DFT results

Calculations on O interstitial in low-density amorphous InGaZnO4 (4.75 g/cm³) (peroxo site, q = 0 geometry: d(O–Ga) = 1.89 Å, d(O–In) = 2.15 Å, d(O′–Zn) = 2.05 Å, d(O′–In) = 2.22 Å) with r2SCAN (remark: a learned potential made the glass; not checked against measurements, and a related check on crystals missed; a single hole may be bound too weakly; one site in one model; includes a lasting rearrangement of the glass; a lower form of another sort isn't counted) yield a charge-state transition level (0/-) under the CBM of 0.93 eV, a charge-state transition level (-/2-) under the CBM of 1.39 eV, a charge-state transition level (0/-) referenced to the VBM of 0.57 eV and a charge-state transition level (-/2-) referenced to the VBM of 0.11 eV.
Calculations on N on O's site in amorphous In-Ga-Zn oxide (In:Ga:Zn = 3:1:1) (at an O site originally bonded to Ga at 1.86 Å, Zn at 2.06 Å, In at 2.34 Å, In at 2.48 Å) with DD-PBE0 (remark: a learned potential made the glass; not checked against measurements, and a related check on crystals missed; one site in one model) yield a charge-state transition level (+/-) under the CBM of 0.64 eV and a charge-state transition level (+/-) referenced to the VBM of 2.44 eV.
With rev-vdW-DF2, we obtain for Pd adatom on free-standing monolayer h-BN (remark: the conduction band edge is a weakly bound state; such values missed their lab check) a charge-state transition level (+/0) under the CBM of 4.63 eV.
Calculations on nitrogen incorporated in place of oxygen in an amorphous In-Ga-O network (In-to-Ga ratio of 1 to 1) (in place of an O atom that had three Ga nearest neighbors at 1.85, 1.88 and 2.04 Å) with DD-PBE0 (remark: a learned potential made the glass; not checked against measurements, and a related check on crystals missed; a single hole may be bound too weakly; one site in one model) yield a charge-state transition level (+/0) under the CBM of 0.58 eV, a charge-state transition level (0/-) under the CBM of 1.12 eV, a charge-state transition level (+/0) referenced to the VBM of 3.13 eV and a charge-state transition level (0/-) referenced to the VBM of 2.59 eV.
With HSE06, we obtain for fluorine incorporated in place of oxygen in an amorphous In-Zn-O network (In-to-Zn ratio of 1 to 1) (first shell of the O site before the defect is introduced: Zn at 1.95 Å, In at 2.05 and 2.11 Å) (remark: a learned potential made the glass; not checked against measurements; one site in one model; the ion has left its site, so it's more like an interstitial near a neutral vacancy) a charge-state transition level (+/-) under the CBM of -0.92 eV.
With HISS, we obtain for H_i in a-In-Ga-Zn-O (In:Ga:Zn = 1:4:1) (mean over samples) (remark: a learned potential made the glass; not checked against measurements; some of its traps are shallow in r2SCAN, and may ionise in a larger cell) an energy separation E_C − E_T for the +1/-1 transition between the lowest-energy sites of the two charge states of 0.05 eV.
With r2SCAN, we obtain for nitrogen incorporated in place of oxygen in an amorphous In-Ga-O network (In-to-Ga ratio of 2 to 1) (O site, first coordination shell in the undefected structure: 2 Ga (1.85, 1.87 Å) + 1 In (2.30 Å)) (remark: a learned potential made the glass; not checked against measurements, and a related check on crystals missed; a single hole may be bound too weakly; one site in one model; may include the glass's own relaxation) a charge-state transition level (+/0) under the CBM of 0.49 eV, a charge-state transition level (0/-) under the CBM of 0.09 eV, a charge-state transition level (+/0) referenced to the VBM of 0.93 eV and a charge-state transition level (0/-) referenced to the VBM of 1.33 eV.
With DD-PBE0, we obtain for O_i in a-In-Ga-Zn-O (In:Ga:Zn = 3:2:1) (at a site where it rests at charge 0 as a peroxide ion, with O bonded to Ga at 1.93 Å, In at 2.28 Å, and O bonded to In at 2.25 Å) (remark: a learned potential made the glass; not checked against measurements, and a related check on crystals missed; a single hole may be bound too weakly; one site in one model; includes a lasting rearrangement of the glass; a lower form of another sort isn't counted) a charge-state transition level (0/-) under the CBM of 0.16 eV and a charge-state transition level (0/-) referenced to the VBM of 3.20 eV.
Calculations on nitrogen incorporated in place of oxygen in an amorphous Ga-Zn-O network (Ga-to-Zn ratio of 1 to 2) (original O-site coordination: 1 Ga + 3 Zn at 1.89, 1.96, 2.01 and 2.02 Å, respectively) with HSE06 (relaxed in HSE06) (remark: a learned potential made the glass; not checked against measurements, and a related check on crystals missed; the RPA puts such levels lower in energy; one site in one model) yield a charge-state transition level (+/-) under the CBM of 0.86 eV.